DFT results

Task: estimate the transition-state theory with Eckart tunneling on r2SCAN-D4//ωB97X-D3(BJ) result for the gas-phase abstraction Ni(tmeda)Cl2 + H → Ni(CH3N(CH3)CH2CHN(CH3)CH3)Cl2 + H2 (tmeda: tetramethylethylenediamine) (remark: not checked against measurements; spin-contaminated).
Answer: decadic logarithm of the reaction rate constant in cm³ per molecule per second at 100 °C in the high-pressure limit -11.6, decadic logarithm of the reaction rate constant in cm³ per molecule per second at 200 °C in the high-pressure limit -11.3, decadic logarithm of the reaction rate constant in cm³ per molecule per second at 300 °C in the high-pressure limit -11.0 and decadic logarithm of the reaction rate constant in cm³ per molecule per second at 400 °C in the high-pressure limit -10.8

Task: estimate the transition-state theory with Eckart tunneling on ωB97M-V//ωB97X-D3(BJ) result for the gas-phase oxidative addition Ru(CO)4 + CH3OH → RuH(CH3O)(CO)4 (remark: this method missed its lab check on rates; may be far slower at low pressure).
Answer: decadic logarithm of the reaction rate constant in cm³ per molecule per second at 100 °C in the high-pressure limit -23.1, decadic logarithm of the reaction rate constant in cm³ per molecule per second at 200 °C in the high-pressure limit -21.4, decadic logarithm of the reaction rate constant in cm³ per molecule per second at 300 °C in the high-pressure limit -20.2 and decadic logarithm of the reaction rate constant in cm³ per molecule per second at 400 °C in the high-pressure limit -19.3

Task: estimate the transition-state theory with Eckart tunneling on PW6B95-D3(BJ)//ωB97X-D3(BJ) result for the gas-phase reaction TiCl4 + cyclo[CH2SiH2CH2SiH2] → Ti(CH2SiH2CH2SiH2Cl)Cl3 (second reactant: a molecular model of a carbosilane ring of two Si; surface modeled: a low-k organosilicate) (remark: not checked against measurements; another of the model's groups binds in the highest saddle, which may lie too low).
Answer: decadic logarithm of the reaction rate constant in cm³ per molecule per second at 100 °C in the high-pressure limit -31.0, decadic logarithm of the reaction rate constant in cm³ per molecule per second at 200 °C in the high-pressure limit -27.6, decadic logarithm of the reaction rate constant in cm³ per molecule per second at 300 °C in the high-pressure limit -25.3 and decadic logarithm of the reaction rate constant in cm³ per molecule per second at 400 °C in the high-pressure limit -23.7

Q: What does transition-state theory with Eckart tunneling on PW6B95-D3(BJ)//ωB97X-D3(BJ) give for Ni(CO)$_3$ + CH$_4$ → NiH(CH$_3$)(CO)$_3$ (gas phase, oxidative addition) (remark: the same calculation in ωB97M-V missed its lab check on rates; a far lower saddle may exist; may be far slower at low pressure)?
A: The decadic logarithm of the reaction rate constant in cm³ per molecule per second at 100 °C in the high-pressure limit is -45.0, the decadic logarithm of the reaction rate constant in cm³ per molecule per second at 200 °C in the high-pressure limit is -38.1, the decadic logarithm of the reaction rate constant in cm³ per molecule per second at 300 °C in the high-pressure limit is -33.6 and the decadic logarithm of the reaction rate constant in cm³ per molecule per second at 400 °C in the high-pressure limit is -30.4.

Q: What does transition-state theory with Eckart tunneling on ωB97M-V//ωB97X-D3(BJ) give for the gas-phase ligand exchange SiH(CH3)3 + AlCl3 → SiHCl(CH3)2 + Al(CH3)Cl2 (remark: not checked against measurements)?
A: The decadic logarithm of the reaction rate constant in cm³ per molecule per second at 100 °C in the high-pressure limit is -29.5, the decadic logarithm of the reaction rate constant in cm³ per molecule per second at 200 °C in the high-pressure limit is -26.4, the decadic logarithm of the reaction rate constant in cm³ per molecule per second at 300 °C in the high-pressure limit is -24.3 and the decadic logarithm of the reaction rate constant in cm³ per molecule per second at 400 °C in the high-pressure limit is -22.9.

Q: What does transition-state theory with Eckart tunneling on PBE0-D3(BJ)//ωB97X-D3(BJ) give for the gas-phase ligand exchange Ir(acac)(CO)2 + Al(CH3)2Cl → IrCl(CO)2 + Al(acac)(CH3)2 (acac: acetylacetonate) (remark: not checked against measurements; overstated, as the saddle lies below the reactants)?
A: The decadic logarithm of the reaction rate constant in cm³ per molecule per second at 100 °C in the high-pressure limit is -10.3, the decadic logarithm of the reaction rate constant in cm³ per molecule per second at 200 °C in the high-pressure limit is -11.4, the decadic logarithm of the reaction rate constant in cm³ per molecule per second at 300 °C in the high-pressure limit is -12.1 and the decadic logarithm of the reaction rate constant in cm³ per molecule per second at 400 °C in the high-pressure limit is -12.6.

Q: What does transition-state theory with Eckart tunneling on r2SCAN-D4//ωB97X-D3(BJ) give for the gas-phase protolysis WH2Cp2 + HI → WH2CpI + CpH (remark: the same calculation in ωB97M-V missed its lab check on rates)?
A: The decadic logarithm of the reaction rate constant in cm³ per molecule per second at 100 °C in the high-pressure limit is -23.8, the decadic logarithm of the reaction rate constant in cm³ per molecule per second at 200 °C in the high-pressure limit is -21.3, the decadic logarithm of the reaction rate constant in cm³ per molecule per second at 300 °C in the high-pressure limit is -19.9 and the decadic logarithm of the reaction rate constant in cm³ per molecule per second at 400 °C in the high-pressure limit is -18.9.

Task: estimate the transition-state theory with Eckart tunneling on PW6B95-D3(BJ)//ωB97X-D3(BJ) (ωB97X-V for some structures) result for the gas-phase reaction MoOF4 + SiF(OSiH3)3 → Mo(OSi(OSiH3)3)F5 (second reactant: a molecular model of a fluoride; surface modeled: silica) (remark: not checked against measurements).
Answer: decadic logarithm of the reaction rate constant in cm³ per molecule per second at 100 °C in the high-pressure limit -32.2, decadic logarithm of the reaction rate constant in cm³ per molecule per second at 200 °C in the high-pressure limit -28.8, decadic logarithm of the reaction rate constant in cm³ per molecule per second at 300 °C in the high-pressure limit -26.5 and decadic logarithm of the reaction rate constant in cm³ per molecule per second at 400 °C in the high-pressure limit -24.9